Simulation summary

| Formula | Space group | System | Functional | Remark | Density of electronic states g(E) within roughly 0.4 eV on either side of the Fermi level [states/eV per atom] | Spin polarization P close to the Fermi level [%] | Total spin magnetic moment of the cell [μB] | Largest local spin magnetic moment μ_spin [μB] |
|---|---|---|---|---|---|---|---|---|
| orthorhombic Sr3V2O5H2 | Immm | N_O defect (site 1 of 3), 10% N | r2SCAN+D3(BJ) | not the ground state | 0.157 | 99.04 | 7 | 1.379 |